Simulation summary

We ran DFT (r2SCAN) on the (10-10) face of W<sub>2</sub>Al in P-3m1 and found that its surface energy σ is 2.7 J m⁻². We ran r²SCAN+rVV10 on the (0 1 0) face of AgMgInSe<sub>3</sub> in Cm and found that its surface energy σ is 0.5 J m⁻². When the (11-22) face of Nb<sub>2</sub>MnFe<sub>3</sub> in P6<sub>3</sub>/mmc is calculated with DFT (r2SCAN), the surface energy σ is 2.6 J m⁻². When the (20-21) face of FeGa in P6/mmm is calculated with DFT (r2SCAN), the surface energy σ is 1.7 J m⁻². When the (11-20) face of FeCoSi in P-3m1 is calculated with DFT (r2SCAN), the surface energy σ is 2.2 J m⁻². When the (1 1 0) face of tetragonal Fe<sub>2</sub>B is calculated with DFT (r2SCAN), the surface energy σ is 3.0 J m⁻². When the (101) surface of CuInSeS in I212121 is calculated with r²SCAN+rVV10, the surface energy σ is 0.6 J m⁻². When the (0 0 1) face of Bi<sub>2</sub>O<sub>2</sub>Se in I4/mmm is calculated with r²SCAN+rVV10, the surface energy σ is 0.7 J m⁻². When the (111) surface of Mn3Ga2O8 in C2/m is calculated with r²SCAN+U+rVV10, the surface energy σ is 1.3 J m⁻². When the (211) surface of TaV3C2 in Imma is calculated with DFT (r2SCAN), the surface energy σ is 2.8 J m⁻². We ran DFT (r2SCAN) on the (3 3 2) face of Th<sub>2</sub>Hg in I4/mcm and found that its surface energy σ is 1.1 J m⁻². When the (1 0 2) face of Cs<sub>2</sub>SeS in P2<sub>1</sub>/c is calculated with DFT (r2SCAN), the surface energy σ is 0.2 J m⁻². We ran r²SCAN+rVV10 on the (11-22) face of MgAu<sub>2</sub>Ga in P6<sub>3</sub>/mmc and found that its surface energy σ is 1.3 J m⁻². We ran DFT (r2SCAN) on the (012) surface of TiTaSi in Fddd and found that its surface energy σ is 2.5 J m⁻². When the (1 0 -2) face of β′-MoO<sub>3</sub> in P2<sub>1</sub>/c is calculated with DFT (r2SCAN), the surface energy σ is 0.7 J m⁻². We ran r²SCAN+rVV10 on the (1 0 0) face of beta-NaFeO2-type ZnGeN<sub>2</sub> and found that its surface energy σ is 2.1 J m⁻². When the (201) surface of Cs2K4Zn2O5 in C2/m is calculated with DFT (r2SCAN), the surface energy σ is 0.4 J m⁻². When the (2 1 0) face of MgIn<sub>2</sub>S<sub>4</sub> in P4<sub>1</sub>22 is calculated with DFT (r2SCAN), the surface energy σ is 0.6 J m⁻². We ran DFT (r2SCAN) on the (10-1) surface of Cu8In7RhSe8S8 in C2 and found that its surface energy σ is 0.5 J m⁻². When the (1 3 0) face of K<sub>2</sub>Th<sub>2</sub>Se<sub>5</sub> in Cmcm is calculated with r²SCAN+rVV10, the surface energy σ is 0.6 J m⁻². We ran r²SCAN+rVV10 on the (1 1 -2) face of Pb<sub>7</sub>ZnTi<sub>12</sub>O<sub>32</sub> in Cm and found that its surface energy σ is 0.7 J m⁻². We ran DFT (r2SCAN) on the (2 2 1) face of PdGa<sub>6</sub> in Cmcm and found that its surface energy σ is 0.6 J m⁻². When the (10-10) face of PdAu<sub>6</sub> in R-3m is calculated with DFT-PBEsol, the surface energy σ is 1.2 J m⁻². When the (111) surface of Ba4MgAg3 in Pmm2 is calculated with DFT (r2SCAN), the surface energy σ is 0.4 J m⁻².